Task: estimate the r2SCAN with HSE06 band edges result for Pt on Ge's site in rutile GeO2 in P42/mnm.
Answer: zero-phonon line energy E_ZPL for capture of an electron by the defect with charge +1 2.78 eV, reorganisation energy λ for electron capture by a centre of charge +1 0.59 eV, average vibrational quantum for electron capture by a centre of charge +1 89 meV, lower-bound Huang-Rhys factor for capture of an electron by the defect with charge +1 6.6, classical energy barrier to non-radiative electron capture by the defect in charge state +1 2.05 eV and emission FWHM at room temperature for electron capture in charge state +1 0.55 eV